Computed values

V2Ni2CuLiO8 (100) (space group C2/m), slab: large by the study of adsorption in HSE06 (starting from r2SCAN+rVV10's structures) → energy of adsorption of CO from the Heyd–Scuseria–Ernzerhof (HSE06) functional -0.50 eV
ZnMgF4 (010) (space group Cmmm) by the study of adsorption in HSE06 (starting from r2SCAN's structures) → energy of adsorption of CO from the Heyd–Scuseria–Ernzerhof (HSE06) functional -0.36 eV
IrLiO2 (0001) (space group R-3m), slab: large by the study of adsorption in HSE06 (starting from r2SCAN's structures) → energy of adsorption of CO from the Heyd–Scuseria–Ernzerhof (HSE06) functional -0.26 eV
CuNa3Se2 (11-20) (space group R-3c) by the study of adsorption in HSE06 (starting from r2SCAN's structures) → energy of adsorption of CO from the Heyd–Scuseria–Ernzerhof (HSE06) functional -0.14 eV
wolframite WNiO4 (010), slab: large by the study of adsorption in HSE06 (starting from r2SCAN+rVV10's structures) → energy of adsorption of CO from the Heyd–Scuseria–Ernzerhof (HSE06) functional -0.40 eV
Zn12Cd17Rh27V6Ge (001) (space group Fmm2) by the study of adsorption in HSE06 (starting from r2SCAN's structures) (remark: on one of two sides that nearly tie) → energy of adsorption of CO from the Heyd–Scuseria–Ernzerhof (HSE06) functional -0.09 eV, HSE06-calculated ΔE_H* − ΔE_CO* -0.01 eV
ThPd2La4Te8 (100) (space group I-4), slab: large by the study of adsorption in HSE06 (starting from r2SCAN+rVV10's structures) → energy of adsorption of CO from the Heyd–Scuseria–Ernzerhof (HSE06) functional -0.62 eV
HfPu2Ba4O10 (100) (space group P2_1/c), slab: large by the study of adsorption in HSE06 (starting from r2SCAN+rVV10's structures) → energy of adsorption of CO from the Heyd–Scuseria–Ernzerhof (HSE06) functional -0.73 eV